DFT results

When Ge substituting for Cu in LaCuO3 [R-3c] (1 in 8) is calculated with GGA-PBEsol, the near-Fermi-level density of states (DOS, window half-width ≈ 0.4 eV) is 0.279 states/eV per atom. We ran GGA-PBEsol on substitutional Fe on the Ni site in intermetallic ZrIr$_2$Ni [P4/mmm] (1 in 8) and found that its near-Fermi-level density of states (DOS, window half-width ≈ 0.4 eV) is 0.784 states/eV per atom, its degree of spin polarisation around E$_F$ is -3.00 % and its maximum spin magnetic moment on a single atom is 1.928 μ_B. We ran MS-PBEl on D019 Ir$_3$W and found that its near-Fermi-level density of states (DOS, window half-width ≈ 0.4 eV) is 0.538 states/eV per atom. When substitutional Ta on the Y site (14-fold site) in intermetallic Y$_6$NiIn$_2$ [P$\bar{6}$2m] (1 in 18) is calculated with r²SCAN, the near-Fermi-level density of states (DOS, window half-width ≈ 0.4 eV) is 1.132 states/eV per atom. We ran DFT-LDA on intermetallic Pt$_3$Sn$_2$ [Pnma] and found that its near-Fermi-level density of states (DOS, window half-width ≈ 0.4 eV) is 0.392 states/eV per atom. We ran GGA-PBEsol on Au substituting for Bi (5-fold site) in BaAg2Bi2 [Cmme] (1 in 12) (remark: doubtful) and found that its near-Fermi-level density of states (DOS, window half-width ≈ 0.4 eV) is 0.291 states/eV per atom. When a neutral Mo-on-Si antisite defect (next to 4 Mo, 2 Si and 4 Ta) in tantalum tungsten molybdenum silicide Ta$_2$WMo$_2$Si$_3$ [C2/c] (32-atom cell) is calculated with r²SCAN, the near-Fermi-level density of states (DOS, window half-width ≈ 0.4 eV) is 0.540 states/eV per atom. When intermetallic Ca$_3$Mg$_8$La [R3m] is calculated with HSE, the near-Fermi-level density of states (DOS, window half-width ≈ 0.4 eV) is 0.598 states/eV per atom. We ran HSE on a neutral vacant Au site in intermetallic Au$_4$In$_5$Sn$_3$ [Fmm2] (24-atom cell) (remark: doubtful) and found that its near-Fermi-level density of states (DOS, window half-width ≈ 0.4 eV) is 0.301 states/eV per atom. We ran GGA-PBEsol on substitutional Ga on the Ti site in calcium titanium oxide CaTi$_2$O$_4$ [Cmcm] (1 in 12) and found that its near-Fermi-level density of states (DOS, window half-width ≈ 0.4 eV) is 0.404 states/eV per atom. When a neutral vacant Si site (next to 2 Pd, 6 Sc and 1 Si) in scandium palladium silicide Sc$_5$Pd$_4$Si$_6$ [C2/m] (30-atom cell) is calculated with HSE, the near-Fermi-level density of states (DOS, window half-width ≈ 0.4 eV) is 0.343 states/eV per atom. When a neutral vacant Pt site (next to 6 Se) in platinum selenide Pt$_2$Se$_3$ [C2/m] (30-atom cell) is calculated with DFT-LDA, the near-Fermi-level density of states (DOS, window half-width ≈ 0.4 eV) is 0.462 states/eV per atom. When substitutional As on the Si site in scandium silicide Sc$_3$Si$_2$ [P4/mbm] (1 in 12) is calculated with r2SCAN+rVV10, the near-Fermi-level density of states (DOS, window half-width ≈ 0.4 eV) is 0.791 states/eV per atom. When intermetallic W$_4$Ir$_5$Zn [P4/mmm] is calculated with r²SCAN, the near-Fermi-level density of states (DOS, window half-width ≈ 0.4 eV) is 0.432 states/eV per atom. We ran HSE on Sc5ZrN6 [C2/m] and found that its near-Fermi-level density of states (DOS, window half-width ≈ 0.4 eV) is 0.107 states/eV per atom. When substitutional Sb on the Se site (site 7 of 7) in VMo$_3$Se$_7$Te [P3m1] (3.57% Sb) is calculated with rVV10, the near-Fermi-level density of states (DOS, window half-width ≈ 0.4 eV) is 0.345 states/eV per atom, the degree of spin polarisation around E$_F$ is -12.55 %, the net spin magnetisation per cell is 3.557 μ_B and the maximum spin magnetic moment on a single atom is 0.924 μ_B.